RhNiF6 (space group R-3) was studied in r2SCAN+U shifted to the HSE06 gap, where its n(0) equals 1.86, its high-frequency dielectric constant ε_∞ equals 3.46, its index of refraction at 589 nm equals 2.08, its birefringence in the long-wavelength limit equals 0.050, its birefringence Δn at 589 nm equals 0.157 and its lowest photon energy with direct absorption coefficient α_dir ≥ 1 μm⁻¹ equals 2.21 eV.
Bi4YLa2Ca (space group P2/m) was studied in r2SCAN+rVV10, where its volume per atom equals 34.4 A^3/atom.
CoLa2F8 (space group C2/m) was studied in r2SCAN+U shifted to the HSE06 gap, where its refractive index at 589 nm normal to the ab plane equals 1.54, its index of refraction along b at a wavelength of 589 nm equals 1.55 and its refractive index along the a axis at 589 nm equals 1.58.
WMo2NiB3 (space group Cmcm) was studied in DFT-r2SCAN, where its formation enthalpy equals -0.49 eV per atom.
Within DFT-HSE06, InSrLiO3 (space group P2_1/m) is found to have a computed band gap of 4.25 eV.
Within r2SCAN+rVV10 shifted to the HSE06 gap, C12H20O5 (space group C2) is found to have a lowest photon energy with direct absorption coefficient α_dir ≥ 1 μm⁻¹ of 5.86 eV, a computed optical absorption onset relative to E_g of 0.04 eV, a lowest photon energy with direct absorption coefficient α_dir ≥ 10 μm⁻¹ of 6.12 eV, an α at 589 nm (direct transitions only) of 0.00 per μm and a photovoltaic efficiency limit of a 0.5 μm film from direct optical transitions of 0.0 %.
Al2PdRu (space group Fm-3m) was studied in DFT-r2SCAN, where its imaginary part of the interband dielectric function at 3 eV equals 9.0 and its imaginary part of the interband dielectric function at 5 eV equals 6.0.
Sr2MgZn3Ge4 (space group P-4m2) was studied in DFT-r2SCAN, where its modulus of the magnesium nuclear quadrupole coupling e²Qq/h equals 3.70 MHz and its highest Mg NQR frequency equals 1.11 MHz.
Within DFT-r2SCAN, SnIn4Ca3 (space group Cmcm) is found to have a n(Sn 5p) per atom summed over filled states of 3.6 and a band center ε_5p − E_F of occupied Sn states of -2.27 eV.
Within r2SCAN+rVV10, C8H14ClN3O4 (space group P-1) is found to have a m_e* of 8.40 m_e.
Within r2SCAN+U, Li2CoPO4F (space group Pnma) is found to have an n-type DOS effective mass of 33 m_e, a conduction-band effective DOS at 300 K of 4.8e+21 cm^-3, an energy offset of the next same-spin conduction band of 0.00 eV, an effective mass of holes of 4.3 m_e, a density-of-states mass m_d* for holes of 4.1 m_e and an effective density of states at the valence band edge at 300 K of 2.1e+20 cm^-3.
Within DFT-r2SCAN, Ca2Mg3Ir2Ga (space group Cm) is found to have a width of the hyperbolic region of 0.00 eV and a mean imaginary dielectric constant ε₂ due to interband transitions at wavelengths of 800 to 2500 nm of 38.